Computed values

Ta5Nb3C2N2 (P3m1), Sb substituting for Nb (site 1 of 3), 1 in 12; r2SCAN+rVV10; ΔE_sub: 4.39 eV
Zr3ZnN (Cmcm); r²SCAN; volume: 17.1 Å³/atom
cuprite Cu2O, (311) slab, thickness t = 3.8 Å; r²SCAN; calculated direct band gap: 0.636 eV; vs measured: bulk Cu2O (Pn-3m): band gap = 2.2 eV (0 K)
CsCl-type RuSi (Pm-3m), Pb_Ru center, 25% Pb-doped; DFT-LDA; D(E) averaged from about 0.4 eV below to about 0.4 eV above E_F: 0.433 states/eV per atom
Ge4SeS3 (Cm); rev-vdW-DF2; alloy formation enthalpy from the P3m1 parent compounds GeS and GeSe: 3.763 meV per atom
Co2Ni3Al2 (C2/m), O_i× center, supercell size: 28 atoms; HSE (remark: doubtful: the cells may be in different spin or electronic states, so their differences needn't come from the stated change); D(E) averaged from about 0.4 eV below to about 0.4 eV above E_F: 0.274 states/eV per atom; spin polarisation near the Fermi level: -13.63 %; M_tot per cell: 17.89 μB; largest atomic spin magnetic moment: 2.022 μB
In4GaP4Sb (Imm2); PET-OMat-S+D3(BJ) (machine-learned potential); volume: 26.1 Å³/atom
Ti4NbAl5 (Cm), Nb_i× center, supercell size: 30 atoms; r²SCAN (remark: doubtful: a label or description may not fit the structure that was computed); D(E) averaged from about 0.4 eV below to about 0.4 eV above E_F: 0.697 states/eV per atom
Sr2AlBiO6 (P2_1/c), V_Bi× center, supercell size: 40 atoms; DD-RSH-CAM; calculated width of the largest electronic gap close to E_F: 1.821 eV; calculated HOMO-LUMO energy gap ΔE_HL: 1.124 eV; M_tot per cell: 5 μB; largest atomic spin magnetic moment: 0.797 μB
PtCu3Zn (C2/m), (100) surface, 8.2 Å film; rMS-RPBEl (remark: doubtful: it includes the strain energy of another functional's geometry); γ_surf: 1.43 J m-2
tetragonal YSi2, Sc_Y center, site fraction 1/10; DFT-LDA; D(E) averaged from about 0.4 eV below to about 0.4 eV above E_F: 0.432 states/eV per atom
Ti2NbRu6Al3 (P-3m1); optB86b-vdW (remark: doubtful: it includes the strain energy of another functional's geometry); heat of formation: -0.72 eV atom⁻¹